Calculated properties

When a neutral Tl interstitial (Tl_i) in CsTlBr2 (space group R-3m) (28-atom cell, μi = μi(pure element)) is calculated with r2SCAN, the defect formation energy is 1.50 eV. When the neutral Ta vacancy (V_Ta) (next to 4 Mo and 10 Ta) in Ta3Mo (space group P4/nmm) (32-site supercell) is calculated with mBEEF, the density of states within about 0.4 eV of the Fermi level is 1.096 states/eV per atom.